Computed values

PBEsol run on Co4 Fe4 Mn2 Pd1 Pt1 (space group C2/m, no. 12) finished: calculated energy gap = 0.00 eV
PBEsol+DMFT run on Ni1 O6 Sr1 Te1(11-20) surface (space group P312, no. 149), 5.0 Å thick layer finished: calculated energy gap = 0.00 eV